Computed values

SevenNet-0 (machine-learned potential) predicts that the iron aluminum germanide FeAlGe (I4mm) has an elastic constant C44 of 65.84 GPa, a Poisson's ratio (Hill average) of 0.364, a longitudinal speed of sound in a polycrystal of 5.735 km/s, a transverse speed of sound in a polycrystal of 2.648 km/s and an elastic Debye temperature of 377.5 K.

PET-OMat-S (machine-learned potential) gives Mg4Pt3Zn (P4/mmm) an elastic constant C44 of 69.44 GPa, a Poisson's ratio (Hill average) of 0.315, a longitudinal speed of sound in a polycrystal of 4.076 km/s, a transverse speed of sound in a polycrystal of 2.119 km/s and an elastic Debye temperature of 278.8 K.

SevenNet-l3i5 (machine-learned potential) gives the lanthanum titanium niobium oxide LaTiNbO6 (P-31c) an elastic constant C44 of 51.39 GPa, a Poisson's ratio (Hill average) of 0.323, a longitudinal speed of sound in a polycrystal of 6.372 km/s, a transverse speed of sound in a polycrystal of 3.255 km/s and an elastic Debye temperature of 452.1 K.

PET-OMat-S (machine-learned potential) gives the hafnium tantalum silicide HfTa5Si4 (P4/m) an elastic constant C44 of 124.3 GPa, a Poisson's ratio (Hill average) of 0.267, a longitudinal speed of sound in a polycrystal of 5.258 km/s, a transverse speed of sound in a polycrystal of 2.966 km/s and an elastic Debye temperature of 388.5 K.

MACE-MPA-0 (machine-learned potential) gives MgPd6Ga (P4/mmm) an elastic constant C44 of 64.38 GPa, a Poisson's ratio (Hill average) of 0.359, a longitudinal speed of sound in a polycrystal of 4.213 km/s, a transverse speed of sound in a polycrystal of 1.978 km/s and an elastic Debye temperature of 265.4 K.

rVV10 predicts that the indium bismuth selenide InBi4Se7 (P-3m1) has an elastic constant C44 of 22.00 GPa and a Poisson's ratio (Hill average) of 0.308.

EAM (force field) gives intermetallic Ag4Cu3Al (I4/mmm) an elastic constant C44 of 57.15 GPa, a Poisson's ratio (Hill average) of 0.356, a longitudinal speed of sound in a polycrystal of 4.382 km/s, a transverse speed of sound in a polycrystal of 2.070 km/s and an elastic Debye temperature of 279.0 K.

MACE-MPA-0 (machine-learned potential) predicts that Zn2GeO4 (zinc orthogermanate) (I-42d) has an elastic constant C44 of 57.14 GPa, a Poisson's ratio (Hill average) of 0.348, a longitudinal speed of sound in a polycrystal of 5.742 km/s, a transverse speed of sound in a polycrystal of 2.772 km/s and an elastic Debye temperature of 398.1 K.

PET-OMat-S (machine-learned potential) gives Ga7P6Sb (R3m) an elastic constant C44 of 36.07 GPa, a Poisson's ratio (Hill average) of 0.250, a Vickers hardness (empirical estimate) of 6.151 GPa, a longitudinal speed of sound in a polycrystal of 5.339 km/s, a transverse speed of sound in a polycrystal of 3.083 km/s and an elastic Debye temperature of 363.6 K.

PET-OMat-S (machine-learned potential) gives intermetallic Mg2Sc2Cu (I4/mmm) an elastic constant C44 of 46.82 GPa, a Poisson's ratio (Hill average) of 0.250, a longitudinal speed of sound in a polycrystal of 5.361 km/s, a transverse speed of sound in a polycrystal of 3.094 km/s and an elastic Debye temperature of 371.3 K.

rev-vdW-DF2 gives Xe (xenon) (P63/mmc) an elastic constant C44 of 1.72 GPa and a Poisson's ratio (Hill average) of 0.247.

PET-OMat-S (machine-learned potential) gives intermetallic Co2Pt4AuPd (P4mm) an elastic constant C44 of 62.39 GPa, a Poisson's ratio (Hill average) of 0.351, a longitudinal speed of sound in a polycrystal of 4.010 km/s, a transverse speed of sound in a polycrystal of 1.923 km/s and an elastic Debye temperature of 262.4 K.